DFT results

compound & symmetry & system & functional & remark & result \\
\hline
tetragonal CuGaS$_{2}$ & P4/mmm & neutral S$_\text{Cu}$ defect, 32-atom cell, from the pure elements & r²SCAN & - & ΔE$_{f}$ 2.0 eV \\
Y2ScAl2In3N8 & Cmm2 & - & PET-OMAD-S (machine-learned potential) & - & highest zone-center phonon frequency of the computed cell 697.5 cm-1 \\
(111)-oriented cubic MoCo$_{3}$ surface & Pm$\bar{3}$m & 6.1 Å film & r²SCAN & doubtful & DOS within ~0.2 eV of E$_{F}$ 1.051 states/eV per atom; degree of spin polarisation around E$_{F}$ -47.82 %; maximum local spin moment 1.113 μ_B \\
rhombohedral In$_{2}$AlGaO$_{6}$ & R3 & - & HSE & - & calculated energy gap 3.6 eV \\